DFT results

crystal  symmetry  method  electronic band gap used (HSE06 hybrid functional, spin-orbit effects included) [eV]
SnGeTe2  P21/m  r2SCAN's bands fitted to HSE06's (with spin-orbit coupling)  0.44